Calculated properties

Q: What does HSE06 hybrid DFT give for the (010) face of orthorhombic yttrium sulfide (Y2S3) (Pnma, #62) (7.7 Å film)?
A: The electron affinity χ is 3.52 eV.

Q: What does GGA-PBEsol give for the (100) surface of Cs2CuAuI6 (I4/mmm) (4.0 Å film)?
A: The electron affinity χ is 4.96 eV.

Task: estimate the HSE06 hybrid DFT result for a (11-20)-oriented trigonal RbGaSbH surface (P3m1, #156) (4.4 Å film).
Answer: electron affinity χ 2.35 eV

Q: What does GGA-PBEsol give for a (11-20)-oriented trigonal Ga4NP3 surface (P3m1, #156) (9.2 Å film)?
A: The electron affinity χ is 4.28 eV.

Task: estimate the HSE06 hybrid DFT result for the (010) face of monoclinic indium bismuth sulfide (InBiS2) (C2/m, #12) (9.3 Å film).
Answer: electron affinity χ 4.62 eV

Task: estimate the r2SCAN meta-GGA result for the (11-20) surface of MgLa2VO6 (R-3) (5.5 Å film).
Answer: electron affinity χ 2.57 eV

Task: estimate the r2SCAN+rVV10 result for a sheet of SnGeBi4Te8 (P2/m) (2 layers).
Answer: electron affinity χ 4.26 eV

Q: What does r2SCAN+rVV10 give for a (010)-oriented laurionite-type HPbOI surface (10.4 Å film)?
A: The electron affinity χ is 2.39 eV.

Task: estimate the GGA-PBEsol result for the (11-20) face of trigonal scandium indium nitride (ScInN2) (P3m1, #156) (3.6 Å film).
Answer: electron affinity χ 3.21 eV

Task: estimate the GGA-PBEsol result for an I_Cl center in a sheet of ScOCl (1 in 8) (remark: doubtful).
Answer: electron affinity χ 3.93 eV

Q: What does BEEF-vdW give for a (100)-oriented monoclinic CoPSe surface (P2_1/c, #14) (11.1 Å film)?
A: The electron affinity χ is 4.89 eV.

Task: estimate the DFT-LDA result for a sheet of monoclinic indium telluride (In2Te5) (C2/m, #12) (4 layers).
Answer: electron affinity χ 4.37 eV

Q: What does r2SCAN meta-GGA give for the (100) face of monoclinic calcium manganese fluoride (CaMnF6) (C2/m, #12) (7.8 Å film)?
A: The electron affinity χ is 5.94 eV.

Q: What does rVV10 give for a sheet of monoclinic CuSe2Cl (P2_1/c, #14) (1 layer)?
A: The electron affinity χ is 4.96 eV.

Q: What does N12 give for a (11-20)-oriented rhombohedral CdAlSbS surface (R3m, #160) (6.4 Å film)?
A: The electron affinity χ is 3.89 eV.

Q: What does r2SCAN+SOC give for the (010) face of monoclinic yttrium tungsten nitride (YWN3) (C2/m, #12) (5.3 Å film)?
A: The electron affinity χ is 4.41 eV.

Q: What does DFT-LDA give for a (010)-oriented triclinic InGaB2As4 surface (P1, #1) (7.4 Å film)?
A: The electron affinity χ is 4.62 eV.

Task: estimate the HISS result for the (110) face of monoclinic calcium magnesium fluoride (CaMgF4) (C2/c, #15) (9.6 Å film).
Answer: electron affinity χ 0.77 eV

Task: estimate the BLYP result for the (100) face of tetragonal yttrium scandium arsenide (Y4ScAs5) (I4/m, #87) (9.0 Å film).
Answer: electron affinity χ 3.69 eV

Task: estimate the r2SCAN meta-GGA result for a (010)-oriented orthorhombic Cd2HgS2Te surface (Imm2, #44) (12.9 Å film).
Answer: electron affinity χ 4.38 eV

Task: estimate the rVV10 result for a sheet of MoSSe (Pmmn) (2 layers).
Answer: electron affinity χ 4.35 eV

Task: estimate the r2SCAN meta-GGA result for a (010)-oriented monoclinic RbCaBrI2 surface (P2_1/m, #11) (4.6 Å film).
Answer: electron affinity χ 2.11 eV

Task: estimate the HISS result for a (11-20)-oriented rhombohedral LaZnPS surface (R-3m, #166) (10.8 Å film).
Answer: electron affinity χ 2.60 eV

Task: estimate the DFT-LDA result for the (001) surface of Pb2STe (C2/m) (21.5 Å film).
Answer: electron affinity χ 3.89 eV

Q: What does r2SCAN meta-GGA give for the (100) face of tetragonal sodium silver chloride (NaAg2Cl3) (I4/mmm, #139) (3.9 Å film)?
A: The electron affinity χ is 3.38 eV.

Task: estimate the optPBE-vdW result for a neutral Sn-on-Zr antisite in a sheet of ZrSnS4 (36-atom cell).
Answer: electron affinity χ 5.69 eV

Task: estimate the MS-B86bl result for a (001)-oriented monoclinic SrGeSe3 surface (C2/m, #12) (9.4 Å film).
Answer: electron affinity χ 3.13 eV

Task: estimate the HISS+SOC result for a (100) film of mercury zinc sulfide (HgZnS2) (about 10 Å thick (on the ordered crystal's own axes), with Se for the outermost S).
Answer: electron affinity χ 3.98 eV

Task: estimate the r2SCAN meta-GGA result for a (11-20)-oriented rhombohedral Cd2Zn3STe4 surface (R3m, #160) (8.6 Å film).
Answer: electron affinity χ 3.60 eV

Q: What does AM05 give for Zn substituting for Cd in a sheet of CdI2 (1 in 16)?
A: The electron affinity χ is 3.63 eV.

Q: What does HSE12s give for a neutral S_P center in a sheet of AlPSiS (48-atom cell) (remark: doubtful: the cell's symmetry or starting geometry may have kept it from a lower structure)?
A: The electron affinity χ is 4.36 eV.

Q: What does GGA-PBEsol give for the (110) surface of SrAuAs (I41md) (7.7 Å film)?
A: The electron affinity χ is 3.56 eV.